DFT results

Cs2Ni(SO4)2·6H2O (space group P21/c) by r²SCAN+U shifted to the HSE06 gap -> optical absorption edge at 1 μm⁻¹ (direct transitions only) 6.61 eV, calculated optical absorption onset relative to E_g 0.25 eV, optical absorption edge at 10 μm⁻¹ (direct transitions only) 8.98 eV, linear absorption coefficient (direct transitions, 589 nm) 0.00 per μm, limiting efficiency of a 0.5-micrometre-thick solar cell based on the direct absorption spectrum 0.0 %
Ni4Pt (space group I4/m) by r2SCAN -> formation energy per atom -0.07 eV per atom
Ba₂ZnIrO₆ (space group Fm-3m) by r2SCAN -> single-crystal elastic constant C11 195 GPa, single-crystal elastic constant C12 113 GPa, single-crystal elastic constant C44 83.9 GPa
BaPdSi (space group P2₁3) by r2SCAN -> Im ε_inter at ħω = 3 eV 12, Im ε_inter at ħω = 5 eV 5.3
BaAu₄In₂Ga (space group R-3m) by r2SCAN -> shortest Au–In bond length 2.73 Å, shortest Au–Ga bond length 2.76 Å, shortest Ba–Au bond length 3.47 Å
BaPd₃Sb (space group Imma) by r2SCAN -> volume 24.1 Å^3/atom
CrH₂Cl₆ (space group C2/c) by r²SCAN+U+rVV10 -> electron effective mass for density of states calculations 6.6 mₑ, effective density of states at the conduction band edge at 300 K 4.3e+20 cm⁻³, spacing of the two lowest conduction bands in the spin channel of the CBM 0.00 eV, energy of the opposite-spin conduction band minimum above the CBM 2.25 eV, m_h* 5.8 mₑ, hole density-of-states effective mass 3.3 mₑ
Rb₂AuTaS₄ (space group Fddd) by r²SCAN+rVV10 -> hole effective mass along [001] 0.93 mₑ, hole mass along the a-axis 1.0 mₑ, b-axis hole effective mass 3.4 mₑ